Computed values

When the reaction MoO(PhEt)* → MoO* + PhEt* on Mo(110) (PhEt: ethylbenzene) is calculated with optB88-vdW//rev-vdW-DF2 (remark: the same calculation in rev-vdW-DF2 missed its lab check; the saddle has no imaginary mode on a rigid slab), the activation barrier from the adsorbed reactant is 0.60 eV.

When Rh(CH2CHCH)(CO)2 on Rh(211) is calculated with RPBE//rev-vdW-DF2 (remark: the same calculation in rev-vdW-DF2 missed its lab check), the formation energy (against Rh(s), CH4(g), H2O(g) and H2(g)) is 5.79 eV.

When gas-phase abstraction from RhCl(PF3)2 by SiH3 to form Rh(PF3)2 and SiH3Cl is calculated with ωB97M-V//ωB97X-D3(BJ) (remark: this method missed its lab check on transition metals' reaction enthalpies), the reaction enthalpy at 298 K is -108.9 kJ/mol, the Gibbs energy of reaction at 100 °C and 1 bar is -112.9 kJ/mol, the Gibbs energy of reaction at 200 °C and 1 bar is -114.3 kJ/mol, the Gibbs energy of reaction at 300 °C and 1 bar is -115.7 kJ/mol and the Gibbs energy of reaction at 400 °C and 1 bar is -117.2 kJ/mol.

We ran CCSD(T)//PBE0-D3(BJ) on the gas-phase reaction GeCl(NMe2)3 → Ge(NMe2)3 + Cl and found that its bond dissociation enthalpy at 298 K is 411.6 kJ/mol.

We ran rev-vdW-DF2 on the reaction CH2OH* → HCHO* + H* on Al-terminated Al3Ti(110) (remark: this method missed its lab check) and found that its activation barrier from the adsorbed reactant is 0.62 eV.

We ran r2SCAN with half a core hole on an O atom (of a hydroxyl; neighbours Ga at 1.92 Å (which has 4 O), Ga at 1.99 Å (5 O); H at 0.981 Å; 0.98 Å from the defect) at interstitial H (charge +1; as a hydroxyl; nearest metals Ga at 2.4 Å, Ga at 2.4 Å, Ga at 2.7 Å, Ga at 2.8 Å and Ga at 3.2 Å) in a-In–Ga–Zn–O with cation ratio In:Ga:Zn = 1:2:1 (1 eV broadening, energy scale calibrated to ZnO's measured peak) (remark: not checked against measurements; a learned potential made the glass; includes a lasting rearrangement of the glass) and found that its peak cross-section of the O K-edge absorption (1st of 2 peaks) is 0.97 Mb and its peak cross-section of the O K-edge absorption (2nd of 2 peaks) is 1.35 Mb.

We ran PBE0-D3(BJ)/SMD//B3LYP-D4 with no outer waters and a literature proton hydration energy on the loss of H⁺ from the neutral complex [PdCl2(H2O)2] to give [PdCl2(OH)(H2O)]⁻ in water (remark: the same calculation in ωB97M-V/SMD missed its lab check; the method's mean absolute error on like measurements is 4.1 log units) and found that its pKa at 25 °C is 7.5.

When TiSi2 in Fddd, No. 70 (C54 structure, axes b < a < c, in tension along [110], other stresses relaxed) is calculated with RPBE, the true tensile stress (at 15% tensile strain) is 21.3 GPa, the true tensile stress (at 15.8% tensile strain) is 21.4 GPa, the true tensile stress (at 16.2% tensile strain) is 21.3 GPa, the true tensile stress (at 16.9% tensile strain) is 20.9 GPa and the true tensile stress (at 17.5% tensile strain) is 20.2 GPa.

When the reaction HBr(g) → Br(surface) + 1/2 H2(g) on Br/Ag(100) with 12.0 Br atoms nm⁻² adsorbed on the originally clean surface (1.33 nm² cell) is calculated with rev-vdW-DF2//r2SCAN+rVV10 (remark: r2SCAN+rVV10 missed its lab check; a rebuilt layer, which a real surface needn't reach), the mean reaction energy (from zero up to this coverage) is -0.77 eV.

We ran ωB97M-V/SMD//B3LYP-D4 on the aqueous cleavage of the Al-N bond of [Al(OH)3-NH2]⁻ (a cluster model of AlN in an alkali) by H2O2 (keeping its O-O bond) (3 further explicit waters, etchant at 1 mol/L, a path on which the metal first binds the new group) (remark: this method missed its lab check; the metal has fewer neighbors than in many solids, so may react far more easily than its film; the metal may hold too few waters; ωB97M-V's barriers on metals are below measured ones) and found that its Gibbs energy barrier at 25 °C (largest rise from the reactants or any minimum reached first) is 42.8 kJ/mol and its log10 of the Eyring rate per bond in s⁻¹ (25 °C, 1 mol/L of etchant) is 5.3.

When the gas-phase silylation Ir(acac)(CO)2 + SiH4 → Ir(SiH3)(CO)2 + Hacac (Hacac: acetylacetone (enol), acac: acetylacetonate) is calculated with ωB97X-D3(BJ), the Ir-Si distance (new bond in the first product) is 2.30 Å, the Ir-Si Mayer bond order (new bond in the first product) is 1.12, the Hirshfeld charge on the Ir in the first product is -0.03 e, the H-O distance (new bond in the second product) is 1.01 Å and the H-O Mayer bond order (new bond in the second product) is 0.86.

We ran B2GP-PLYP-D3(BJ)//ωB97X-D3(BJ) on the gas-phase DI process e⁻ + SnH3 → SnH2⁺ (weakly associated fragments) + H + 2e⁻ (remark: not checked against measurements) and found that its thermochemical threshold energy at 0 K is 9.56 eV.

We ran rev-vdW-DF2 on C2H6 adsorbed on Al/Sc-terminated Al3Sc(111) and found that its longest C-H bond length within the adsorbate is 1.11 Å and its C-C bond length within the adsorbate is 1.52 Å.

When the reaction [CHO2]* + Hf(NMe2)4 → NMe2* + [CHO2]Hf(NMe2)3* (Hf(NMe2)4 = tetrakis(dimethylamido)hafnium) at a full inhibitor layer of HCOOH (bound by HCOOH → CHO2* + ½ H2; 7.6 per nm²) on clean ruthenium (0001) surface (1.57 nm² cell, gas at 10 Pa) is calculated with transition-state theory on rev-vdW-DF2//r2SCAN+rVV10 (remark: not checked against measurements; an inhibitor lifts off the surface, over an unknown barrier; includes a rearrangement of the surface; with estimated vibrations), the log10 of the net rate per site in s⁻¹, ignoring competing reactions (150 °C) is -24.0, the log10 of the net rate per site in s⁻¹, ignoring competing reactions (250 °C) is -20.7 and the log10 of the net rate per site in s⁻¹, ignoring competing reactions (350 °C) is -18.4.

We ran rev-vdW-DF2//r2SCAN+rVV10 on the etch step (*N)2(*NH)Si(SH) + HF(g) + H2O(g) → (*N)2(*NH)SiF + H2O(g) + H2S(g) (HF replacing SH, with H2O as the proton's relay) on β-Si3N4(0001) with a mixed termination of 6.0 NH2 nm⁻² and 6.0 NH nm⁻² (1.50 nm² cell) (remark: r2SCAN+rVV10 missed its lab check on barriers; a barrierless path may exist; a higher saddle may lie on the way; a lower adsorbed state, with the proton already passed, may exist) and found that its activation barrier (from the adsorbed state) is 1.62 eV.

When the point defect Sc_{Si} in 4H-SiC (on the quasi-cubic site of Si, net spin 1 μB at charge 0 and 0 μB at charge -1) is calculated with HISS (remark: such values missed their lab check), the emission width at 0 K (electron capture at charge 0) is 0.44 eV.

When gaseous Si(NH2)(OMe)3⁺ (doublet, cation of: aminotrimethoxysilane) is calculated with ωB97X-D3(BJ), the Hirshfeld charge on the Si atom is 0.62 e, the Hirshfeld charge on the amido ligand is 0.44 e, the least positive Hirshfeld charge on one methoxo ligand is -0.03 e, the most positive Hirshfeld charge on one methoxo ligand is -0.01 e, the Hirshfeld spin population on the Si atom is 0.03 and the Hirshfeld spin population on the amido ligand is 0.85.

When a gain peak (mostly the Sb-H stretch of SbH2 bonded to Si; the lower in wavenumber of 2 such) in the infrared difference spectrum (after less before, reacting groups only, field normal to the surface, 20 cm-1 line width) of the step SbH3(g) → SbH2* + H* (at the two atoms of one dimer (bare Si and bare Si)) on bare silicon (001) surface with a 2×1 reconstruction (2.4 nm² cell) is calculated with r2SCAN+rVV10 (remark: not checked against measurements; this method's intensities are noisy on Si and Ge, and weak ones by twofold or more; the product may have lower forms), the infrared intensity gained (per cell, as that of one line of the same height) is 1.1 km/mol.

We ran r2SCAN+rVV10 on an 8-layer stack of H-MoTe2 in AbA BcB CaC AbA BcB CaC AbA BcB stacking (sites lettered from the bottom, anions in capitals) and found that its spacing between the facing atomic planes of layers 7 and 8 (from the bottom) is 3.575 Å.

When an N atom (in C8H25HfN4; bonded to H, 2 C and Hf; donating an H bond to O) of reacted Hf(NMe2)4 (turned into C8H25HfN4 (with H from the slab, on Hf and O)) on a-HfO2 (6.7 OH/nm²) (coverage 0.84 per nm²) is calculated with HSE06 ΔSCF on r2SCAN+rVV10 geometries (remark: not checked against measurements; one small patch, and a learned potential made the glass; other products may be lower), the core-level N 1s binding-energy shift (relative to N bonded to 2 C and Hf in gaseous Hf(NMe2)4) is 1.52 eV.

We ran DFT-r2SCAN on N migration by the vacancy mechanism in α-quartz GeO2 in P3121 (path: the lowest for long-range travel, on O's site, paired with a vacancy of O, charge -1) (remark: not checked against measurements) and found that its migration barrier is 3.34 eV.

We ran DFT-r2SCAN on a Zn atom (neighbours O at 1.91, 1.94, 1.96 and 2.32 Å; nearest metal Ga at 2.82 Å; 2.35 Å from the defect) at interstitial H (charge +1; as a hydroxyl; nearest metals Zn at 2.4 Å, Zn at 2.5 Å, Ga at 2.6 Å, Zn at 2.7 Å and In at 2.7 Å) in a-In–Ga–Zn–O with cation ratio In:Ga:Zn = 1:3:2 (remark: such values missed their lab check; a learned potential made the glass) and found that its quadrupole coupling C_Q of ⁶⁷Zn is 31.5 MHz and its field-gradient asymmetry η is 0.42.

We ran rev-vdW-DF2 on Pt(CH3C(O)CHC(CH2)O) on the Pt(111) surface and found that its net Bader charge on the adsorbate is 0.13 e, its work function change on adsorption (one adsorbate per 1.29 nm²) is -0.90 eV and its highest harmonic wavenumber of the adsorbate is 3070 cm-1.

When the reaction Sc* + Al(CH3)3(g) → [1 Al in Sc's place]* + Sc(CH3)3(g) at a top Sc atom (originally bonded to 5 O) on bare bixbyite Sc2O3(111) (1.67 nm² cell) is calculated with HSE06-D3(BJ)//r2SCAN+rVV10 (remark: not checked against measurements), the reaction energy of the conversion is 3.17 eV.